Calculated properties

We ran RPBE on rock-salt EuS (Fm-3m) and found that its ΔEf is -2.1 eV per atom. Experimentally, it has a formation enthalpy of -443.5 kJ/mol (rock-salt, 298 K).
We ran PBE+D3 on full-Heusler Ni2HfSn (Fm-3m) and found that its ΔEf is -0.5 eV per atom.